{"compound": "clean TiN(100) surface", "system": "reaction [C2H5S]* + Ru(EtCp)2 → EtCp* + [C2H5S]Ru(EtCp) (Ru(EtCp)2 = bis(ethylcyclopentadienyl)ruthenium) at a full inhibitor layer of ethanethiol (bound by EtSH → C2H5S* + ½ H2; 5.0 per nm²), surface cell area 1.78 nm²", "method": "optB88-vdW//r2SCAN+rVV10", "remark": "not checked against measurements; other bonds change too", "reaction energy between isolated reactants and isolated products [eV]": 3.52}
{"compound": "disordered RuO2 layer on Ru(0001), with 3.8 OH per nm² (a model of ruthenium's native oxide)", "system": "reaction C5H7O2* + H* → Hacac at a full inhibitor layer of acetylacetone (enol) (bound by Hacac + OH* → C5H7O2* + H2O; 2.5 per nm²), surface cell area 1.57 nm²", "method": "rev-vdW-DF2//r2SCAN+rVV10", "remark": "r2SCAN+rVV10 missed its lab check on layers' densities and losses; its electronic state is in doubt; one patch of a glass that a learned potential made; other bonds change too", "reaction energy to the adsorbed products [eV]": 1.78, "reaction energy ΔE, products fully separated [eV]": 2.65, "desorption energy E_des of the gas-phase product [eV]": 0.87}
{"compound": "bare amorphous HfO2", "system": "reaction [C2H6N]* + Ru(tmm)(CO)3 → [C2H6N]Ru(tmm)(CO)2* + CO (Ru(tmm)(CO)3 = tricarbonyl(trimethylenemethane)ruthenium) at a full inhibitor layer of (dimethylamino)trimethylsilane (bound by SiMe3(NMe2) → SiC3H9* + C2H6N*; 0.8 per nm²), 1.19 nm² cell", "method": "rev-vdW-DF2//r2SCAN+rVV10", "remark": "not checked against measurements; one patch of a glass that a learned potential made", "ΔE_rxn (separated reactants → adsorbed products) [eV]": 0.64, "reaction energy between isolated reactants and isolated products [eV]": 1.02}
{"compound": "(0001)-oriented 4H-SiC whose topmost Si atoms each carry one chemisorbed H", "system": "reaction Si-H* + Ru(PhEt)(Et-chd) → Si-Ru(PhEt)(Et-chd·H)* (Ru(PhEt)(Et-chd) = (1-ethyl-1,4-cyclohexadiene)(ethylbenzene)ruthenium), surface cell area 0.98 nm²", "method": "optB88-vdW//r2SCAN+rVV10", "remark": "not checked against measurements; on the hexagonally stacked one of this polytype's two terraces", "ΔE, separated reactants → adsorbed products, annealed surface [eV]": 0.33}
{"compound": "Mo(110) + (2×1)-O(3-fold hollow) at θ = 1/2", "system": "reaction MoF6 → MoF5* + F*, surface cell area 1.12 nm²", "method": "RPBE//r2SCAN+rVV10", "remark": "not checked against measurements", "ΔE_rxn (separated reactants → adsorbed products) [eV]": -0.49}
{"compound": "a-Si3N4 surface bearing 4.3 NH2 groups and 4.3 NH groups per nm²", "system": "reaction Ru(tmm)(CO)3 → Ru(tmm)(CO)2* + CO (Ru(tmm)(CO)3 = tricarbonyl(trimethylenemethane)ruthenium) at a full inhibitor layer of pinacolborane (bound by HBpin + H* → BC6H12O2* + H2; 1.7 per nm²), surface cell area 1.16 nm²", "method": "ωB97M-V//r2SCAN+rVV10", "remark": "not checked against measurements; a spectator ligand has slipped on or left its metal; its edge-sharing tetrahedra may be unusually reactive; one patch of a glass that a learned potential made; the slab has a lower form", "ΔE_rxn (separated reactants → adsorbed products) [eV]": 1.31, "reaction energy between isolated reactants and isolated products [eV]": 1.54}
{"compound": "amorphous MoO3, OH coverage 4.1 nm⁻² (native MoOx model)", "system": "reaction O-H* + Ru(tmm)(CO)3 → O-Ru(CO)3(tmm·H)* (Ru(tmm)(CO)3 = tricarbonyl(trimethylenemethane)ruthenium) at a full inhibitor layer of ethanol (bound by EtOH + OH* → C2H5O* + H2O; 3.4 per nm²), surface cell area 1.46 nm²", "method": "r2SCAN+rVV10", "remark": "not checked against measurements; one patch of a glass that a learned potential made", "ΔE_rxn (separated reactants → adsorbed products) [eV]": -1.22}
{"compound": "bare W(110)", "system": "reaction [C6H12BO2]* + HfCl4 → Cl* + [C6H12BO2]HfCl3* at a full inhibitor layer of pinacolborane (bound by HBpin → BC6H12O2* + ½ H2; 2.7 per nm²), 1.48 nm² cell", "method": "optB88-vdW//r2SCAN+rVV10", "remark": "not checked against measurements", "ΔE_rxn (separated reactants → adsorbed products) [eV]": -0.81}
{"compound": "clean c-TaN(100), distorted", "system": "reaction HfCp2Cl2 → Hf(C5H5)2Cl* + Cl* (HfCp2Cl2 = dichlorobis(cyclopentadienyl)hafnium), surface cell area 1.54 nm²", "method": "RPBE//r2SCAN+rVV10", "remark": "not checked against measurements; a structure isn't fully relaxed; its electronic state is in doubt; the ideal slab's distortion is peculiar to this cell", "ΔE_rxn (separated reactants → adsorbed products) [eV]": -0.19}
{"compound": "wurtzite CoO(0001) with 5.7 bridging OH per nm² (a model of native cobalt oxide)", "system": "reaction [C4H9O3P]H* + Ru(EtCp)2 → [C4H9O3P]Ru(EtCp)* + EtCpH (Ru(EtCp)2 = bis(ethylcyclopentadienyl)ruthenium) at a full inhibitor layer of butylphosphonic acid (bound by BuPO3H2 → PC4H10O3* + H*; 2.8 per nm²), surface cell area 1.40 nm²", "method": "rev-vdW-DF2//r2SCAN+rVV10", "remark": "not checked against measurements; this method nearly closes the oxide's gap", "ΔE_rxn (separated reactants → adsorbed products) [eV]": 0.21}
{"compound": "bare (111) face of rhodium", "system": "reaction MoOCl4 → MoOCl3* + Cl*, surface cell area 0.99 nm²", "method": "r2SCAN+rVV10", "remark": "not checked against measurements; r2SCAN+rVV10's magnetism here may be an artefact", "ΔE_rxn (separated reactants → adsorbed products) [eV]": -4.51}
{"compound": "bare Co(0001)", "system": "reaction [C4H9S]* + MoCl5 → Cl* + [C4H9S]MoCl4 at a full inhibitor layer of butanethiol (bound by BuSH → C4H9S* + ½ H2; 6.1 per nm²), 1.47 nm² cell", "method": "rev-vdW-DF2//r2SCAN+rVV10", "remark": "not checked against measurements", "ΔE_rxn (separated reactants → adsorbed products) [eV]": -0.13}
{"compound": "bare (0001) face of ruthenium", "system": "reaction [C6H17N2Si]* + Ru(acac)2(CO)2 → [C6H17N2Si]Ru(acac)2(CO)* + CO (Ru(acac)2(CO)2 = bis(acetylacetonato)dicarbonylruthenium) at a full inhibitor layer of bis(dimethylamino)dimethylsilane (bound by SiMe2(NMe2)2 → SiC6H17N2* + ½ H2; 1.9 per nm²), surface cell area 1.57 nm²", "method": "rev-vdW-DF2//r2SCAN+rVV10", "remark": "not checked against measurements", "ΔE_rxn (separated reactants → adsorbed products) [eV]": 0.56, "reaction energy between isolated reactants and isolated products [eV]": 0.81}
{"compound": "amorphous Al2O3 with 7.2 OH per nm²", "system": "reaction O-H* + MoO2(acac)2 → O-MoO2(acac)* + Hacac (MoO2(acac)2 = bis(acetylacetonato)dioxomolybdenum) at a full inhibitor layer of (dimethylamino)trimethylsilane (bound by SiMe3(NMe2) + H* → SiC3H9* + C2H7N; 2.7 per nm²), 1.11 nm² cell", "method": "rev-vdW-DF2//r2SCAN+rVV10", "remark": "not checked against measurements; one patch of a glass that a learned potential made; the slab has a lower form", "ΔE_rxn (separated reactants → adsorbed products) [eV]": -0.37, "reaction energy between isolated reactants and isolated products [eV]": -0.06}
{"compound": "methylated amorphous SiO2 with 2.8 Si-CH3/nm² and 1.4 OH/nm² (model of SiOCH)", "system": "reaction O-H* + Mn(iPr-amd)2 → O-Mn(iPr-amd)* + HiPr-amd (Mn(iPr-amd)2 = bis(N,N'-diisopropylacetamidinato)manganese), surface cell area 1.45 nm²", "method": "rev-vdW-DF2//r2SCAN+rVV10", "remark": "not checked against measurements; one patch of a glass that a learned potential made; the slab may have a lower form", "ΔE_rxn (separated reactants → adsorbed products) [eV]": -1.80, "reaction energy between isolated reactants and isolated products [eV]": -0.33, "desorption energy E_des of the gas-phase product [eV]": 1.47}
{"compound": "amorphous WO3 with 4.1 OH per nm² (a model of tungsten's native oxide), carrying the product of O-H* + Ru(tmm)(CO)3 → O-Ru(CO)3(tmm·H)*", "system": "reaction Ru(CO)3(tmm·H)* + H2 → Ru(CO)2(tmm·H)(H2)* + CO, 1.46 nm² cell", "method": "optB88-vdW//r2SCAN+rVV10", "remark": "not checked against measurements; one patch of a glass that a learned potential made", "reaction energy between isolated reactants and isolated products [eV]": 1.54}
{"compound": "bare Cu(111)", "system": "reaction C2H2N3* + H2 → triazole + H* at a full inhibitor layer of 1,2,4-triazole (bound by triazole → C2H2N3* + ½ H2; 5.4 per nm²), 1.48 nm² cell", "method": "optB88-vdW//r2SCAN+rVV10", "remark": "r2SCAN+rVV10 missed its lab check on layers' densities and losses", "ΔE_rxn (separated reactants → adsorbed products) [eV]": -0.01, "reaction energy between isolated reactants and isolated products [eV]": 0.58, "desorption energy E_des of the gas-phase product [eV]": 0.59}
{"compound": "hydroxylated monoclinic ZrO2(-111), with 4.5 bridging OH per nm², carrying the product of O-H* + Ru(EtCp)(NC4H4) → O-Ru(EtCp)* + pyrrole", "system": "reaction Ru(EtCp)* + H2 → RuH(EtCp)* + H* (with that H on an atom that held the fragment), surface cell area 1.33 nm²", "method": "optB88-vdW//r2SCAN+rVV10", "remark": "not checked against measurements; the precursor's own reaction is doubtful", "ΔE_rxn (separated reactants → adsorbed products) [eV]": -0.66}
{"compound": "clean TiC(100) surface", "system": "reaction MoOCl4 → MoCl4* + O*, surface cell area 1.21 nm²", "method": "optB88-vdW//r2SCAN+rVV10", "remark": "not checked against measurements", "ΔE, separated reactants → adsorbed products, annealed surface [eV]": -4.07}
{"compound": "pristine C54-TiSi2(001)", "system": "reaction [C2H5O]* + Hf(NMe2)4 → NMe2* + [C2H5O]Hf(NMe2)3 (Hf(NMe2)4 = tetrakis(dimethylamido)hafnium) at a full inhibitor layer of ethanol (bound by EtOH → C2H5O* + H*; 5.1 per nm²), surface cell area 1.57 nm²", "method": "r2SCAN+rVV10", "remark": "not checked against measurements; a surface atom is drawn up, over an unknown barrier; the slab has a lower form", "reaction energy between isolated reactants and isolated products [eV]": 0.13}
{"compound": "Cu2O(100) with 5.6 bridging OH per nm² (a model of copper's native oxide), carrying the product of Ru(C6H6)(chd) → C12H13Ru* + H* (by C-H scission, and then H2O leaves to the gas, taking the surface's OH with it)", "system": "reaction Ru(chd)(C6H5)* + H2 → RuH(C6H5)(chd·H)*, surface cell area 1.43 nm²", "method": "rev-vdW-DF2//r2SCAN+rVV10", "remark": "not checked against measurements; the precursor's own reaction is doubtful", "ΔE, separated reactants → adsorbed products, annealed surface [eV]": -0.28}
{"compound": "Cl-terminated Si0.5Ge0.5(100)-(2×1) (one Cl per dimer atom)", "system": "reaction GeCl4 → GeCl3* + Cl* (opening one of the surface's Si-Ge bonds), surface cell area 1.22 nm²", "method": "HSE06-D3(BJ)//r2SCAN+rVV10", "remark": "not checked against measurements; one random arrangement of the alloy", "ΔE_rxn (separated reactants → adsorbed products) [eV]": 0.63}
{"compound": "bare Ir(111)", "system": "reaction MoO2Cl2 → MoO2Cl* + Cl* at a full inhibitor layer of butanethiol (bound by BuSH → C4H9S* + ½ H2; 5.7 per nm²), less one molecule per cell,, 1.59 nm² cell", "method": "r2SCAN+rVV10", "remark": "not checked against measurements", "ΔE_rxn (separated reactants → adsorbed products) [eV]": -1.99}
{"compound": "hydroxylated rutile SnO2(110), with 4.7 terminal OH and 4.7 bridging OH per nm²", "system": "reaction O-H* + MoO2Cl2 → O-MoO2Cl* + HCl, 1.29 nm² cell", "method": "HSE06-D3(BJ)//r2SCAN+rVV10", "remark": "not checked against measurements; sensitive to the slab's thickness", "ΔE_rxn (separated reactants → adsorbed products) [eV]": -0.74, "reaction energy between isolated reactants and isolated products [eV]": -0.50, "desorption energy E_des of the gas-phase product [eV]": 0.24}
{"compound": "bare W-terminated (0001) surface of WC", "system": "reaction Ru(dmbd)(CO)3 → C9H9O3Ru* + H* (by C-H scission; Ru(dmbd)(CO)3 = tricarbonyl(2,3-dimethylbutadiene)ruthenium), surface cell area 0.88 nm²", "method": "optB88-vdW//r2SCAN+rVV10", "remark": "not checked against measurements", "ΔE, separated reactants → adsorbed products, annealed surface [eV]": -5.73}
{"compound": "amorphous Si2N2O (1.7 NH2/nm², 3.4 OH/nm², 3.4 NH/nm²)", "system": "reaction Ru(dmbd)(CO)3 → Ru(dmbd)(CO)2* + CO (Ru(dmbd)(CO)3 = tricarbonyl(2,3-dimethylbutadiene)ruthenium), surface cell area 1.18 nm²", "method": "HSE06-D3(BJ)//r2SCAN+rVV10", "remark": "not checked against measurements; its edge-sharing tetrahedra may be unusually reactive; one patch of a glass that a learned potential made; the slab has a lower form", "ΔE_rxn (separated reactants → adsorbed products) [eV]": 0.56, "reaction energy between isolated reactants and isolated products [eV]": 0.80, "desorption energy E_des of the gas-phase product [eV]": 0.23}